Computed values

RPBE run on normal As-As bond close to the interface between Al₂O₃ and the As-terminated GaAs(001) surface, 1.5 Å into the GaAs from interface 2, the lower As-terminated (001) face of GaAs against Al2O3, total charge 0, reaction: As-As + H2O → As-OH + H-As (remark: one path at one site in one model; may include a change elsewhere in the stack; more than one step, with one saddle converged; not checked against measurements) finished: forward barrier = 2.44 eV, reverse barrier = 1.31 eV
HSE06 on r2SCAN geometries run on amorphous phase of In-Ga-Zn-O with 1:2:1 cation stoichiometry, O atom (bonded to 1 Ga and 2 Zn; 3.97 Å from the defect) at an O vacancy holding one H (charge -1; as H on metal; the missing O was bonded to 1 In, 1 Ga and 1 Zn; nearest metals Ga at 1.6 Å, Zn at 1.7 Å, In at 2.5 Å, Zn at 3.2 Å and Ga at 3.2 Å) (remark: such values missed their lab check; a learned potential made the glass; metals trap two of the electrons, and in HSE06 such forms are almost never as stable as charge +1) finished: quadrupole coupling C_Q of ¹⁷O = 5.42 MHz
r2SCAN+rVV10 run on Ca-Hf co-doped wurtzite Al₀.₆₇Sc₀.₃₃N with 4.17% Ca and 4.17% Hf on the cation sites, fully relaxed, single Al₂₈Sc₁₆Hf₂Ca₂N₄₈ SQS finished: mean Bader charge of Al = 2.49 e, mean Bader charge of Sc = 1.88 e, mean Bader charge of Hf = 2.32 e, mean Bader charge of Ca = 1.42 e, mean Bader charge of N = -2.23 e
r2SCAN+rVV10 run on tetragonal tin monoxide [P4/nmm, no. 129], litharge structure, in tension along [001], other stresses relaxed finished: true tensile stress (at 10% tensile strain) = 1.85 GPa, true tensile stress (at 10.6% tensile strain) = 1.89 GPa, true tensile stress (at 11.2% tensile strain) = 1.92 GPa, true tensile stress (at 11.9% tensile strain) = 1.94 GPa, true tensile stress (at 12.5% tensile strain) = 1.96 GPa, true tensile stress (at 13.1% tensile strain) = 1.96 GPa
r2SCAN+rVV10 run on rocksalt-structured AlN with 12.5% of its cation sites taken by Be and 12.5% by Zr, fully relaxed, single Al₃₆Be₆Zr₆N₄₈ SQS (remark: not checked against measurements) finished: lattice constant a = 4.133 Å
r2SCAN+rVV10 run on rocksalt lead sulfide, strontium atom occupying a lead lattice site finished: Bader charge of the Sr atom (defect charge 0) = 1.51 e
r2SCAN+rVV10 run on non-crystalline Ta₂O₅, reaction Ta-O + CH3OH → Ta-OCH3 + H-O of one molecule with one Ta-O bond, TS for attack on Ta at one typical site: 2.11 Å bond, Ta with 6 O neighbors, leaving O with 3 Ta neighbors, angles to the bond 104° and 127° (remark: a learned potential made the glass; other bonds change too; the attacked bond doesn't fully break) finished: Bader charge of the attacked Ta = 2.89 e, Bader charge of the leaving O = -1.30 e, Bader charge of the molecule's O = -1.23 e, Bader charge of the transferred H = 0.63 e
DD-PBE0 on HSE06 geometries run on B1 magnesium oxide, vacancy–nitrogen complex (V_Mg–N_O), charge -1, spin 1, about C2v symmetry, nucleus: O with 6 Mg at 2.09 to 2.11 Å, 3.01 Å from the atom with the most spin, mean of 2 alike (remark: the sign means little, as η is near 1) finished: quadrupole coupling eQVzz/h of ¹⁷O = -0.30 MHz
a mean-field microkinetic model on r2SCAN+rVV10//rev-vdW-DF2 (worse than guessing on published processes) run on thermal ALD of NiAl on Al-terminated NiAl(100) from Ni(dmap)2, then Al(CH3)2Cl, then H2, doses: 10 Pa for 2 s then 100 Pa for 10 s then 100 Pa for 10 s, with 5 s purges, dmap: 1-dimethylamino-2-propoxide (remark: this model missed its lab check; growth from the precursor alone may be false; the precursor already loosens a ligand as it lands; the model has no sink for the precursor's carbon, so any that stays limits growth; saturation is unsure, as dense layers rebuild the surface; unlimited, CVD-like growth from an endless supply of gas, off the film's composition, with solid C favoured) finished: net Al growth per cycle (100 °C) = 0.060 atoms/nm², net Ni growth per cycle (100 °C) = 3.3 atoms/nm², net Al growth per cycle (200 °C) = 0.60 atoms/nm², net Ni growth per cycle (200 °C) = 48 atoms/nm²
HSE06-D3(BJ)//r2SCAN+rVV10 with a ωB97M-V cluster correction run on Si(100)-(2×1):Br with one Br on each dimer atom, etch step (*Si)2(*SiBr)SiBr + Cl(g) → (*Si)2SiBrCl + *SiBr• (Cl• breaking the Si-Si dimer bond), 1.18 nm² supercell (remark: r2SCAN+rVV10 missed its lab check on barriers; a barrierless path may exist; semilocal DFT tends to lower or remove radicals' barriers) finished: activation barrier (from the adsorbed state) = 0.48 eV, reverse barrier = 1.29 eV
optB88-vdW on rev-vdW-DF2 geometries run on bare β-Ga2O3(010), ordered monolayer of the amine C12H27N (R-NH2 → RNH2*, R = dodecyl), 2.91 molecules per nm², 2 per cell (remark: not checked against measurements; the uncoated surface has a lower, rebuilt form; includes a rearrangement of the surface) finished: reaction energy per molecule (from the uncoated surface and the gas, negative if favourable) = -3.05 eV
r2SCAN+rVV10 run on bare β-Si₃N₄ (101̄0) surface, surface Si atom (bonded to H and 3 N; 0.5 Å above the adsorbate-free surface's top heavy atom) beside reacted SiH4 (split into SiH3 (on N) and H (on Si)), surface coverage 0.76 nm⁻² (remark: other products may be lower) finished: bond length Si-H = 1.47 Å, shortest bond length Si-N = 1.71 Å, longest bond length Si-N = 1.74 Å
DFT-HSE06 run on HfZrO4 [Pc], Co on Hf's site, polar orthorhombic phase, Hf and Zr in alternate (001) planes, charge -2, spin 3/2, about C1 symmetry, nucleus: Zr with 7 O at 1.98 to 2.29 Å, 3.6 Å from the atom with the most spin (remark: not checked against measurements; the sign means little, as η is near 1) finished: quadrupole coupling eQVzz/h of ⁹¹Zr = -28.3 MHz, field-gradient asymmetry η = 0.91
HSE06 on r2SCAN geometries run on amorphous Ga-Zn mixed oxide with a molar Ga-to-Zn ratio of 2:1, Ga atom (bonded to 5 O; 3.94 Å from the defect) at an O vacancy holding two H (charge +2; as one H on metal and a hydroxyl; the missing O was bonded to 2 Ga and 2 Zn; nearest metals Ga at 1.7 Å, Ga at 2.3 Å, Zn at 2.4 Å, Zn at 2.5 Å and Ga at 3.5 Å) (remark: such values missed their lab check; a learned potential made the glass) finished: quadrupole coupling C_Q of ⁷¹Ga = -20.3 MHz
DFT-PBEsol run on HfO₂(1̄11) (monoclinic, hydroxylated, terminal OH 2.3/nm², bridging OH 2.3/nm²), band of the Hf-O stretch of OH bonded to Al and Hf (one mode per cell) at the reacting site after the step O-H* + AlMe3 → O-AlMe2* + CH4, 1.3 nm² surface cell (remark: such values missed their lab check in r2SCAN+rVV10; the product may have lower forms; less sure, as it couples to atoms that were held) finished: harmonic wavenumber = 403 cm-1
rev-vdW-DF2 run on the reaction HfBr* + H* → Hf* + HBr* on Si-terminated HfSi(210) (axes b < c < a) (remark: this method missed its lab check; no saddle, and the path may rise further) finished: energy of the proposed path's top above the separately adsorbed reactants = 2.65 eV
rev-vdW-DF2 run on bare rutile TiO₂(110), ordered monolayer of the thiol C12H10S (R-SH → RS* + H*, R = biphenyl-4-yl, H* on a surface anion), packing density 2.61 molecules/nm², 1 per supercell (remark: this kind of calculation missed its lab check; sensitive to the slab's thickness) finished: monolayer thickness (from the uncoated surface's top atom to the molecules', not counting H) = 6.3 Å
rev-vdW-DF2 run on an antiparallel bilayer of GaSe-type AlSe on HfSe2 in AbC AccA stacking, sites lettered from the bottom, anions in capitals, strained to a common lattice (remark: not checked against measurements) finished: electrostatic potential step (vacuum above minus below) = 86.1 mV, interlayer shear mode of rigid layers = 15.0 cm-1, interlayer breathing mode of rigid layers = 30.0 cm-1
ωB97X-D3(BJ) run on the transition state of the gas-phase ligand exchange TaH(CH3O)4 + SiH4 → TaH2(CH3O)3 + SiH3OCH3, singlet path finished: Ta-O distance (breaking bond) = 2.04 Å, Ta-O Mayer bond order (breaking bond) = 0.67, Si-H distance (breaking bond) = 1.55 Å, Si-H Mayer bond order (breaking bond) = 0.64, Ta-H distance (forming bond) = 2.00 Å, Ta-H Mayer bond order (forming bond) = 0.29
rev-vdW-DF2 run on clean TiN(100) surface, ordered monolayer of the thiol C6H5F9S (R-SH → RS* + ½ H2, R = 1H,1H,2H,2H-perfluorohexyl), packing density 3.2 molecules/nm², 2 per supercell (remark: this kind of calculation missed its lab check; such changes were mostly too negative) finished: change in work function on coating = 1.98 eV
DFT-r2SCAN run on hexagonal niobium disilicide [P6₂22, no. 180], C40-type, sheared along [0001] on the (112̄0) plane, remaining stresses relaxed to zero (remark: past the first instability in r2SCAN) finished: strain energy (at 21% shear strain) = 262.8 meV/atom, strain energy (at 21.9% shear strain) = 281.6 meV/atom, strain energy (at 22.8% shear strain) = 291.8 meV/atom, strain energy (at 24.5% shear strain) = 303.5 meV/atom
DFT-HSE06 run on an O vacancy near the interface of Al2O3 on Si(001), 5.3 Å into the amorphous Al2O3 from interface 2, the lower (001) face of Si against Al2O3, at a site bonded to 3 Al, Fermi level at the VBM of Si, against O2 molecules (remark: one site in one model; includes a wider rearrangement of the stack; not converged with the cell's size; a lower structure may be missing; not checked against measurements) finished: formation energy (charge +2) = 4.79 eV
HSE06 on r2SCAN geometries run on amorphous InGaZnO₄ quenched at 3 K/ps, In atom (bonded to 5 O; 3.53 Å from the defect) at interstitial H (charge -1; as H on metal; nearest metals In at 1.8 Å, Zn at 2.5 Å, Ga at 2.9 Å, In at 3.1 Å and Ga at 3.1 Å) (remark: such values missed their lab check, which had only other elements; a learned potential made the glass; usually not the lowest form at this charge; includes a lasting rearrangement of the glass) finished: quadrupole coupling C_Q of ¹¹⁵In = -274 MHz
HSE06 ΔSCF on r2SCAN+rVV10 geometries run on hydroxylated α-Al₂O₃ (0001) facet with bridge-bonded OH at a surface concentration of 15.3/nm², Mg atom (bonded to 3 O of the surface) of the adsorbed product of the step O-H* + O-Mg(C5H5)* → (O)2Mg* + CpH (earlier: MgCp2 binds at O-H and loses Cp as CpH), surface coverage 0.73 nm⁻² (remark: not checked against measurements; the product may have lower forms) finished: core-level Mg 2p3/2 binding-energy shift (relative to Mg bonded to 10 C in gaseous MgCp2) = -2.59 eV
ωB97M-V/SMD//B3LYP-D4 run on aqueous cleavage of the Ga-O bond of Ga(OH)2(H2O)-OIn(OH)2(H2O) (a cluster model of an oxide of In, Ga, Zn or Sn, such as IGZO or ITO) by HF with H3O⁺, 3 more waters included explicitly, 1 mol dm⁻³ etchant with its components already associated, metal first takes up the new ligand (remark: this method missed its lab check; the change with temperature is unreliable; the metal has fewer neighbors than in many solids, so may react far more easily than its film; the metal may hold too few waters; ωB97M-V's barriers on metals are below measured ones; forms with a further bridge, which can be much lower, were left out) finished: Gibbs energy barrier at 80 °C (largest rise from the reactants or any minimum reached first) = 29.0 kJ/mol, log10 of the Eyring rate per bond in s⁻¹ (80 °C, 1 mol/L of preassociated etchant) = 8.6
transition-state theory on r2SCAN+rVV10 run on non-crystalline Al₂SiO₅, reaction Si-O + HCl → Si-Cl + H-O of one molecule with one Si-O bond, one site chosen for a low-lying TS, bond length 1.57 Å, attacked Si neighbors: 4 O, leaving O neighbors: 1 Si + 1 Al, Si–O–Al angle: 134° (remark: not checked against measurements; a learned potential made the glass; other bonds change too; may be several orders of magnitude too high; the search is unsure in glasses with a metal; the attacked bond doesn't fully break; no tunnelling or back reaction) finished: log10 of the rate constant in s⁻¹ (once the molecule is beside the bond, 25 °C) = 1.4
HISS run on copper substituting for gallium near the interface of amorphous SiO₂ on amorphous InGaZnO₄, within non-crystalline InGaZnO₄, 2.8 Å from interface no. 1 (remark: one site in one model; the glass itself may hold the carrier; includes a wider rearrangement of the stack) finished: transition level above valence band of amorphous InGaZnO4 (-1/-2) = 3.47 eV
DFT-r2SCAN run on diffusion of the pair of substitutional S and a vacancy on Co sites along the Σ5 (310)[001] symmetric tilt grain boundary in fluorite CoSi2 (remark: not checked against measurements; the defect's lowest form includes an antisite, and might come apart) finished: segregation energy from the same defect in bulk CoSi2 (negative if bound) = -3.20 eV
DFT-r2SCAN run on amorphous phase of In-Ga-Zn-O with 1:1:4 cation stoichiometry, O atom (bonded to 2 In and 2 Zn; 3.86 Å from the defect) at interstitial H (charge +1; as a hydroxyl; nearest metals Zn at 2.4 Å, Ga at 2.4 Å, Zn at 2.6 Å, In at 2.7 Å and Ga at 3.3 Å) (remark: not checked against measurements; a learned potential made the glass; includes a lasting rearrangement of the glass; without the cell's charged background, about 0.2 eV higher per unit of positive charge; with the core hole its sign may differ) finished: initial-state O 1s binding-energy shift (relative to its element's mean in the defect-free film) = 0.27 eV, initial-state O 1s binding-energy shift (relative to the same atom without the defect) = 0.15 eV
binary-encounter-Bethe (BEB) theory on G0W0 levels//ωB97X-D3(BJ) run on gaseous PEt2, name: diethylphosphorus (remark: not checked against measurements) finished: total electron-impact ionization cross section at 70 eV = 16.3 Å², total electron-impact ionization cross section at 100 eV = 15.5 Å², total electron-impact ionization cross section at 200 eV = 11.9 Å², total electron-impact ionization cross section at 500 eV = 6.81 Å², total electron-impact ionization cross section at 1000 eV = 4.08 Å²
DFT-r2SCAN run on amorphous In-Ga-Zn oxide (In:Ga:Zn = 1:4:1), O atom (bonded to 2 In and 2 Ga; to 1 In and 2 Ga without the defect; 3.20 Å from the defect) at interstitial H (charge +1; as a hydroxyl; nearest metals Zn at 2.4 Å, In at 2.7 Å, In at 2.8 Å, Zn at 2.9 Å and Ga at 3.2 Å) (remark: not checked against measurements; a learned potential made the glass; without the cell's charged background, about 0.2 eV higher per unit of positive charge; with the core hole its sign may differ) finished: initial-state O 1s binding-energy shift (relative to its element's mean in the defect-free film) = 0.17 eV, initial-state O 1s binding-energy shift (relative to the same atom without the defect) = 0.27 eV
TASK run on As vacancy near the interface of Al₂O₃ on cation-terminated In₀.₅Ga₀.₅As(001), d = 4.9 Å into In₀.₅Ga₀.₅As, measured from interface 1 (Al₂O₃ on the upper, cation-terminated (001) face of In₀.₅Ga₀.₅As) (remark: one site in one model; one charge is only metastable; the defect moves or rebonds away from this site; the same calculation in HSE06 missed its lab check) finished: transition level above valence band of In0.5Ga0.5As (-1/-3) = 1.00 eV